Calculated properties

When Mn3Ni4Cu2Al3 (Immm, orthorhombic) is calculated with GGA-PBE, the crystallographic density Dx is 6.77 g/cm^3, the signed distance to the hull of all other phases (positive above) is 59 meV atom⁻¹, the E_coh is 4.30 eV per atom and the DOS(EF) is 0.52 per eV per atom. We ran r²SCAN on In2Se3 (Cc, monoclinic) and found that its crystallographic density Dx is 5.15 g/cm^3, its signed distance to the hull of all other phases (positive above) is -19 meV atom⁻¹ and its E_coh is 3.16 eV per atom. Experimentally, In2Se3 (hexagonal) has a density of 5.8 g/cm³ (298 K). Experimentally, In2Se3 (phase not stated) has a cohesive energy of 3.05 eV per atom (heats of formation). We ran r²SCAN on ScAuBe (P6_3/mmc, hexagonal) (spin polarization neglected) and found that its crystallographic density Dx is 8.63 g/cm^3, its E_coh is 4.30 eV per atom and its DOS(EF) is 0.49 per eV per atom. When FeNiBe4 (P4/mmm, tetragonal) is calculated with r²SCAN, the crystallographic density Dx is 4.78 g/cm^3, the signed distance to the hull of all other phases (positive above) is 95 meV atom⁻¹, the E_coh is 4.28 eV per atom and the DOS(EF) is 0.26 per eV per atom.